Simulation summary

Within r²SCAN with HSE06 band edges, Pt2Si on SiGe(001) is found to have an n-type Schottky barrier of 0.543 eV and a p-type Schottky barrier of 0.492 eV. Within r²SCAN+rVV10, Cd9O2S7 (space group P21) is found to have an E_f of -0.9 eV per atom. Within r²SCAN+rVV10, P-421c Pd4Se(001) on F-43m BeS(100) (remark: this method failed a lab check: work of separation) is found to have a work per unit area to separate the interface into two free surfaces of 1.84 J/m^2. Within r²SCAN+rVV10, Pmc21 AlGaN2(100) [wurtzite (11-20)] on Pna21 CdP2(100) is found to have a work per unit area to separate the interface into two free surfaces of 0.971 J/m^2, a shortest nearest-neighbor distance across the interface of 2.35 angstrom and an interfacial dipole of 0.390 eV. Within r²SCAN+rVV10 with HSE06 band edges, P42/nmc ZrO2(101) on R-3m Bi2Se3(0001) is found to have a valence band lineup (film measured from the substrate) of -2.34 eV and a conduction band lineup (film measured from the substrate) of 3.13 eV. Within HSE06 + spin-orbit coupling, the In0.8125Ga0.1875As–GaAs0.6875Sb0.3125 heterointerface, (001) orientation, at the in-plane lattice constant of In0.375Ga0.625As is found to have a conduction band lineup (second layer measured from the first layer) of 0.498 eV, a valence band lineup (first layer measured from the second layer) of -0.159 eV, a theoretical band gap of the first layer of 0.438 eV and a theoretical band gap of the second layer of 0.778 eV. α-MoB(001) on a tetragonal ZnF2(100) substrate was studied in r²SCAN+rVV10 (remark: this method failed a lab check: work of separation), where its work per unit area to separate the interface into two free surfaces equals 1.12 J/m^2. orthorhombic Ir2Si(001) on a cubic Si(110) substrate, fit 2 was studied in r²SCAN+rVV10 (remark: this method failed a lab check: work of separation), where its work per unit area to separate the interface into two free surfaces equals 3.86 J/m^2.